Calculated properties

| Compound | Space group | Case | Functional | Calculated VBM–CBM gap [eV] |
|---|---|---|---|---|
| In | - | film with its surfaces parallel to the (0001) planes, about 14 Å thick, with Al for the outermost In | GGA-PBE | 0.00 |
| ordered Hf0.5Zr0.5VS4 | - | 2D form | r²SCAN+rVV10 | 0.00 |
| AuAlS3 | Cc | (010) surface, 5.6 Å film | GGA-PBEsol | 1.15 |
| monoclinic GaAl2 | #12 | (100) face, 7.0 Å film | r²SCAN+D3(BJ) | 0.00 |